Crystal, Case, Functional, Remark, C_Q(¹⁷O) [MHz]
amorphous InGaZnO4 of low density (5.53 g/cm³), "O atom (bonded to 1 In and 2 Ga at 1.81 to 2.15 Å), defect-free, quenched sample 5", LAK on r²SCAN geometries, such values missed their lab check; a learned potential made the glass, 5.17